Simulation summary

zinc-blende GaP (space group F-43m), interstitial O, neutral
functional: PBEsol (partly with r2SCAN force constants) + T-matrix
remark: not checked against measurements; rough, as an atom is too loosely held to be harmonic
ν_res, lowest resonant scattering frequency of phonons, sharp or broad, from phase shifts: 0.63 THz

AlSb (space group F-43m), C on Al's site, charge +1
functional: r2SCAN + T-matrix
remark: not checked against measurements; the defect's scattering is probably a little low; a charged defect's resonance can depend on the cell's size
ν_res, lowest resonant scattering frequency of phonons, sharp or broad, from phase shifts: 3.1 THz

BN (boron nitride) (space group F-43m), W interstitial (W(i)), neutral charge state
functional: HSE06 (partly with r2SCAN force constants) + T-matrix
remark: not checked against measurements; from a small supercell, whose images affect the defect strongly
ν_res, lowest resonant scattering frequency of phonons, sharp or broad, from phase shifts: 5.0 THz

α-aluminium oxide, Sb on the Al site (Sb(Al)), in the q = +2 charge state
functional: r2SCAN + T-matrix
remark: not checked against measurements; the defect's scattering is probably a little low; a charged defect's resonance can depend on the cell's size
ν_res, lowest resonant scattering frequency of phonons, sharp or broad, from phase shifts: 5.3 THz

wurtzite GaN (space group P63mc), Be on Ga's site, charge -1
functional: PBEsol (partly with r2SCAN force constants) + T-matrix
remark: not checked against measurements; the defect's scattering is probably a little low; a charged defect's resonance can depend on the cell's size
ν_res, lowest resonant scattering frequency of phonons, sharp or broad, from phase shifts: 7.6 THz

β-silicon nitride, silicon monovacancy (V_Si), in the q = -4 charge state
functional: r2SCAN + T-matrix
remark: not checked against measurements; the defect's scattering is probably a little low; a charged defect's resonance can depend on the cell's size; this method makes the pure crystal's conductivity far too high; a lower structure may have been missed; this charge state may not be the stable one
ν_res, lowest resonant scattering frequency of phonons, sharp or broad, from phase shifts: 5.2 THz

C (space group Fd-3m), Te on C's site, charge -1, 1 unpaired electron, Te relaxed off the site
functional: HSE06 (partly with r2SCAN force constants) + T-matrix
remark: not checked against measurements; leaves out scattering by the defect's spin or reorientation; from a small supercell, whose images affect the defect strongly
ν_res, lowest resonant scattering frequency of phonons, sharp or broad, from phase shifts: 5.5 THz

MgO (space group Fm-3m), interstitial Fe, charge +2, 4 unpaired electrons
functional: HSE06 (partly with r2SCAN force constants) + T-matrix
remark: not checked against measurements; the defect's scattering is probably a little low; a charged defect's resonance can depend on the cell's size; leaves out scattering by the defect's spin or reorientation
ν_res, lowest resonant scattering frequency of phonons, sharp or broad, from phase shifts: 1.7 THz

4H-SiC (space group P63mc), H on C's site, 4H polytype, quasi-cubic (k) C site, charge +1, H relaxed off the site
functional: PBEsol (partly with r2SCAN force constants) + T-matrix
remark: not checked against measurements; the defect's scattering is probably a little low; a charged defect's resonance can depend on the cell's size; from a small supercell, whose images affect the defect strongly; rough, as an atom is too loosely held to be harmonic
ν_res, lowest resonant scattering frequency of phonons, sharp or broad, from phase shifts: 3.7 THz

zinc-blende GeSi, Mn on the Si site (Mn(Si)), ordered host lattice, charge-neutral defect, N↑ − N↓ = 3
functional: r2SCAN + T-matrix
remark: not checked against measurements; leaves out scattering by the defect's spin or reorientation; rough, as its electronic state depends on the k-points; the real, disordered material conducts heat much less well; sensitive to a small gap between the defect's levels
ν_res, lowest resonant scattering frequency of phonons, sharp or broad, from phase shifts: 1.9 THz

ZnInGaO4 (indium gallium zinc oxide) (space group R3m), La on the In site (La(In)), ordered cell, neutral defect
functional: HSE06 (partly with r2SCAN force constants) + T-matrix
remark: not checked against measurements; the real, disordered material conducts heat much less well
ν_res, lowest resonant scattering frequency of phonons, sharp or broad, from phase shifts: 1.8 THz

GaAs (gallium(III) arsenide), Na interstitial (Na(i)), in the q = +1 charge state
functional: PBEsol (partly with r2SCAN force constants) + T-matrix
remark: not checked against measurements; the defect's scattering is probably a little low; a charged defect's resonance can depend on the cell's size
ν_res, lowest resonant scattering frequency of phonons, sharp or broad, from phase shifts: 3.4 THz

wurtzite beryllia, B interstitial (B(i)), in the q = +3 charge state
functional: r2SCAN + T-matrix
remark: not checked against measurements; the defect's scattering is probably a little low; a charged defect's resonance can depend on the cell's size
ν_res, lowest resonant scattering frequency of phonons, sharp or broad, from phase shifts: 4.7 THz

monoclinic hafnium dioxide, C on the O site (C(O)), net defect charge +4, carbon displaced on relaxation to a quasi-interstitial position by the empty threefold oxygen site
functional: HSE06 (partly with r2SCAN force constants) + T-matrix
remark: not checked against measurements; the defect's scattering is probably a little low; a charged defect's resonance can depend on the cell's size; the host's anharmonic force constants fit less well than usual
ν_res, lowest resonant scattering frequency of phonons, sharp or broad, from phase shifts: 3.1 THz

monoclinic zirconium oxide (space group P21/c), Sn on the Zr site (Sn(Zr)), neutral charge state
functional: PBEsol (partly with r2SCAN force constants) + T-matrix
remark: not checked against measurements; the host's anharmonic force constants fit less well than usual
ν_res, lowest resonant scattering frequency of phonons, sharp or broad, from phase shifts: 8.2 THz

ZnO (zinc(II) oxide), Ag on the Zn site (Ag(Zn)), in the q = -1 charge state
functional: r2SCAN + T-matrix
remark: not checked against measurements; the defect's scattering is probably a little low; a charged defect's resonance can depend on the cell's size; rough, as an atom is too loosely held to be harmonic
ν_res, lowest resonant scattering frequency of phonons, sharp or broad, from phase shifts: 1.2 THz